GaAlN2 (P3m1), +3% uniaxial strain along [0001] | PBE0 | calculated band gap 4.62 eV